DFT results

compound, space group, system, method, remark, result
tantalum hafnium molybdenum phosphide Ta₂HfMoP₄, Pmm2, -, DFT (r2SCAN), doubtful, resistivity ρ at 300 K 40.1 μΩ·cm
1T-SnSe₂, P3̄m1, shear strain of +1.12% between the [112̄0] and [0001] directions, DFT-LDA, without LO-TO splitting, highest Γ-point phonon frequency 242 cm^-1